First-principles data

Crystal; Theory; Clearing chemical potential [eV]; Mean surface stress [N/m]; Distance in chemical potential to a phase boundary [eV]; Segregation energy E_seg [eV]
tin in silicon (001) under fluorine at Δμ = −0.19 eV; r²SCAN; -0.673; 0.299; 0.022; -0.0781